HSE gives Pt2CuAl [Cmmm, No. 65] a calculated energy band gap of 0.00 eV. rSCAN predicts that Pb3CdSe2Te2 [R-3m] (-0.75% biaxial strain in the (11-20) plane) has a calculated energy band gap of 0.75 eV.